Crystal	Space group	System	Theory	Result
orthorhombic As2 Ba1 Mg1 Sr1	Cmc21, no. 36	-	r²SCAN	hole mass (harmonic mean over directions) 0.492 m_e
FeCoPd2AsP	I212121	-	OFR2	density of states within about 0.4 eV of the Fermi level 0.719 states/eV per atom
Y6Bi3TeSe2	C2/m	-	r2SCAN+SOC	energy of formation -1.47 eV per atom
C15 NbCo2	-	cobalt-site chromium (CrCo), 1 of 16 replaced	HISS	density of states within about 0.4 eV of the Fermi level 0.645 states/eV per atom